* zinc-blende GaAs (space group F-43m), As on Ga's site next to Ga on As's site, charge -1, spin 1/2, about C3v symmetry: r2SCAN on HSE06 geometries (remark: this charge is never the stable one) sum of As atomic spin populations 0.75 electrons, sum of Ga atomic spin populations 0.25 electrons
* non-crystalline In–Ga–Zn oxide with [In]:[Ga]:[Zn] = 5:1:6, In atom (with a share of the trapped electrons; neighbours O at 2.10, 2.42, 2.48, 2.49 and 2.56 Å; nearest metal Zn at 2.52 Å; 2.66 Å from the defect) at interstitial H (charge -1; as a hydroxyl; nearest metals Zn at 2.3 Å, Zn at 2.6 Å, In at 2.7 Å, In at 2.9 Å and In at 2.9 Å): r2SCAN (remark: a learned potential made the glass; it may ionize in a larger cell; metals trap two of the electrons, and in HSE06 such forms are almost never as stable as charge +1; includes a lasting rearrangement of the glass) defect-induced increase in the s-electron population of the atom's sphere 0.21
* Mo2C (space group Pbcn), Ga migration by the vacancy mechanism, on Mo's site, paired with a vacancy of Mo, axes a < c < b: optB86b-vdW on r2SCAN geometries (remark: not checked against measurements; activation energies built on it missed their lab check) migration energy in the (010) plane 2.95 eV, upper bound on the 3D migration barrier 2.95 eV, highest saddle-point energy for solute jumps, relative to the most stable solute–vacancy pair 0.75 eV
* Y–Ce co-doped polar o-phase HfO₂ (Pca2_1) with Y on 6.25% and Ce on 3.12% of cation sites, compensated by vacancies on 1.56% of O sites, zero stress, single Hf₂₉Y₂CeO₆₃ SQS, single domain, axis 1 ∥ long axis, axis 3 ∥ P (fluorite reference): LDA (remark: not checked against measurements) 33 component of the piezoelectric strain tensor d -2.6 pm/V, 31 component of the piezoelectric strain tensor d -0.4 pm/V, 32 component of the piezoelectric strain tensor d -2.3 pm/V, 15 component of the piezoelectric strain tensor d -0.7 pm/V, 24 component of the piezoelectric strain tensor d 8.0 pm/V, film piezoelectric modulus d33,f under substrate clamping, along c -3.57 pm/V
* hexagonal La2O3 (space group P-3m1), F on O's site next to Zr on La's site, charge +1, spin 1/2, on the O site with 6 La at a mean 2.73 Å, about C1 symmetry, nucleus: La with 6 O at 2.32 to 2.66 Å and 1 F at 2.76 Å, 4.08 Å from the atom with the most spin: HSE06 ∫(ρ↑ − ρ↓) dV over the atom's Voronoi cell 0.006 electrons, d-orbital spin population in the atom's PAW sphere 0.003 electrons, f-orbital spin population in the atom's PAW sphere 0.001 electrons
* clean AlN(101̄0), surface N atom (bonded to 4 Al; 0.1 Å below the adsorbate-free surface's top heavy atom) beside intact adsorbed Mo(CO)6, adsorption density 1.08 nm⁻²: r2SCAN ΔSCF on r2SCAN+rVV10 geometries (remark: its lab check passed, but had no case like this; a bond of the surface opens) BE(N 1s) relative to E_vac of the surface prior to adsorption (single-line experimental calibration) 401.07 eV, N 1s relative binding energy (substrate line set to zero) -0.04 eV, initial-state component of the N 1s binding energy shift with respect to the substrate line -0.14 eV, core-hole screening contribution to the N 1s BE shift relative to the substrate signal 0.10 eV
* K/Ta co-substituted Sr₅Ti₄O₁₃ (Ruddlesden-Popper phase, 1 K replacing Sr and 1 Ta replacing Ti in 2 f.u.), minimum-energy arrangement found, unstressed, space group C2, Ruddlesden-Popper parent axes a ≤ b: PBEsol (remark: the same calculation in r2SCAN+rVV10 missed its lab check; the cell is polar, so this may be a frozen ferroelectric's response) frequency of the a-polarised soft phonon 44 cm^-1, soft TO mode frequency for E ∥ b 46 cm^-1, soft-mode frequency (E ∥ c) 222 cm^-1, soft-mode share of the a-axis lattice permittivity 0.14, ratio of the soft-mode dielectric strength to the ionic permittivity along b 0.20, soft-mode share of the c-axis lattice permittivity 0.12
* SiH3(NMe2) adsorbed on TiN(111), with a full layer of F in the places of the next N, undissociated, 1.08 molecules/nm²: r2SCAN+rVV10 (remark: an idealized termination) Q_Bader(adsorbate), net 0.04 e, Φ(with adsorbate) − Φ(without adsorbate) -0.12 eV
* gas-phase abstraction Rh(EtCp)(cod) + CH3 → Rh(cyclo[C(CH2CH2)CHCHCHCH])(cod) + CH4, cod: 1,5-cyclooctadiene: ωB97M-V//ωB97X-D3(BJ) (remark: this method missed its lab check on activation energies) 298 K activation enthalpy for the doublet channel measured from the separated-reactant asymptote 53.5 kJ/mol
* tetragonal P4mm PbTiO₃(001) ferroelectric capacitor with Ag(001) electrodes under short-circuit boundary conditions, 16 cation planes thick, ending in TiO2 below and PbO above, fcc Ag strained to fit the film, abrupt single-domain model, polarized toward the top interface, at the interface that the polarization points away from: r2SCAN+rVV10 (remark: not checked against measurements; the electrode is strained by up to 5.0%) surface density of contacts between the film's O and the electrode's Ag 13.3 per nm², closest O(film)···Ag(electrode) contact 2.24 Å, average O(film)–Ag(electrode) contact distance 2.24 Å, surface density of contacts between the film's Ti and the electrode's Ag 26.6 per nm², closest Ti(film)···Ag(electrode) contact 3.22 Å, average Ti(film)–Ag(electrode) contact distance 3.22 Å
* β-Ga₂O₃ (space group C2/m) doped with 1.6×10²¹ cm⁻³ Ta (4.17% substitution on the Ga sublattice), periodic neutral impurity centers of C1h symmetry, 6 O in the first coordination shell, pristine r2SCAN lattice vectors, non-SOC calculation: TASK on r2SCAN geometries (remark: the same calculation in HSE06 missed its lab check; dopant states pin the Fermi level, so the carrier count is an estimate) a-axis optical mass m*_opt (undoped host, rigid bands, same electron concentration) 0.478 mₑ, rigid-band optical effective mass of the undoped host along the b axis at the same electron density 0.452 mₑ, optical mass for E ⊥ ab in the rigid-band model of the undoped crystal at matched electron density 0.447 mₑ
* bare (110)-oriented tantalum surface, Al atom (in CH3Al; bonded to C, and to 4 Ta of the surface) of the adsorbed product of the step AlMe2* → AlMe* + Me* (earlier: AlMe3 monomer dissociates at its bond to Me), adsorption density 0.81 nm⁻²: r2SCAN on r2SCAN+rVV10 geometries (remark: the product may have lower forms) Q_Bader of Al (ground state) 0.85 e, Bader charge on core-ionised Al, counting the hole's positive charge -0.04 e, Bader electron gain ΔN of the adsorbate in response to core ionization (overestimates the transferred charge) 1.70